DFT results

| Compound | Symmetry | System | Functional | Remark | Result |
|---|---|---|---|---|---|
| Rh on Re(0001) in pseudomorphic registry | - | film thickness of 3 monolayers | r2SCAN+rVV10 | - | E_vac − EF 5.18 eV; min. distance, first deposited layer to substrate rhenium atoms 2.65 Å; net atomic charge from Bader analysis, per first-layer atom -0.17 e; abs(ms) per atom in the topmost layer, Hirshfeld partitioning 0.16 μ_B; Ed − EF of the surface layer -1.82 eV |
| gaseous SnMe2(iPr)⁻ | - | singlet, anion of: isopropyldimethyltin | ωB97X-D3(BJ) | - | Hirshfeld charge on Sn -0.04 e; q_Hirshfeld per Me ligand -0.30 e; Hirshfeld (stockholder) charge of the propan-2-yl group -0.35 e |
| gas-phase dissociative electron attachment e⁻ + MoCpCl → MoCp⁻ + Cl | - | - | r2SCAN-D4//ωB97X-D3(BJ) | not checked against measurements | 0 K thermochemical limit for the reaction 4.21 eV |
| single Ru_Ir defect on a site 0.7 Å under the stepped (211) surface of Ir | - | - | rev-vdW-DF2 | - | signed vertical distance of Ru above the clean slab's top atoms -0.74 Å; Δr(Ru) relative to the lattice site 0.04 Å; nearest Ru–Ir separation 2.63 Å; net charge on ruthenium (Bader partitioning) 0.31 e; largest shift in a host atom's position 0.01 Å |
| NiSi | Pnma, No. 62 | H at a vacancy trap on the Si sublattice, nearest neighbors of H: 3 Ni | PBEsol on rescaled r2SCAN geometries | not checked against measurements | binding energy of interstitial hydrogen to the vacancy excluding ZPE (positive for attraction) 1.19 eV; zero-point-corrected vacancy binding energy E_bind of interstitial H (ZPE from r2SCAN, positive when binding is favorable) 1.19 eV |
| Lu-Ta co-doped m-ZrO2 (P21/c), 6.25 cat% Lu and 6.25 cat% Ta | - | stress-free, Zr28Lu2Ta2O64 SQS supercell, one configuration | PBEsol | not checked against measurements | ⟨ε∞⟩ 5.31 |
| the Zr adatom on Si-terminated CrB-type ZrSi(010) | - | ideal cut, lowest-energy termination | RPBE | not checked against measurements; uses lower magnetic states in which it wasn't relaxed | effective formation energy at 300 °C relative to the stoichiometric bulk crystal 2.62 eV |
| beta-Si3N4 | - | silicon vacancy, charge -3, spin 1/2, about Cs symmetry, nucleus: Si with 4 N at 1.66 to 1.76 Å, 3.7 Å from the atom with the most spin, mean of 2 alike | PBEsol on HSE06 geometries | - | spin-up minus spin-down electron count in the atom's Voronoi cell 0.012 electrons |